Simulation summary

[rSCAN] Ba2NbTiO6 in P4/mmm: electronic density of states near the Fermi level (within about 0.4 eV) = 0.204 states/eV per atom
[r²SCAN+rVV10] Pd₁₂ZrGe₂Si₃ in P-6, #174: electronic density of states near the Fermi level (within about 0.4 eV) = 0.219 states/eV per atom
[PBEsol] MnNiGa in P6₃/mmc, #194, Cr replacing Mn (Cr_Mn), 1 in 12: electronic density of states near the Fermi level (within about 0.4 eV) = 0.691 states/eV per atom, spin polarization near the Fermi level = -16.74 %, total spin moment per cell = 36.8 μ_B, maximum local spin moment = 2.960 μ_B
[PBEsol] WCr₂P₃ in P-6m2, #187, neutral W-on-Cr antisite defect (W_Cr), 24-atom cell: electronic density of states near the Fermi level (within about 0.4 eV) = 0.525 states/eV per atom